## GdAgSn (space group P6$_{3}$mc)
r2SCAN results
distance between the nearest silver and tin atoms: 2.81 angstrom
distance between the nearest gadolinium and silver atoms: 3.08 angstrom

## Ti$_{2}$FeRh$_{5}$ (space group Pbam)
r2SCAN results
distance between the nearest iron and rhodium atoms: 2.53 angstrom
distance between the nearest titanium and rhodium atoms: 2.62 angstrom

## RbAuTlSb (space group Amm2)
r2SCAN+rVV10 results
distance between the nearest gold and antimony atoms: 2.63 angstrom
distance between the nearest gold and thallium atoms: 3.14 angstrom
distance between the nearest rubidium and gold atoms: 3.51 angstrom

## C$_{16}$H$_{24}$N$_{2}$NiO$_{14}$S$_{2}$ (space group P-1)
r2SCAN+rVV10 results
distance between the nearest nickel and oxygen atoms: 2.02 angstrom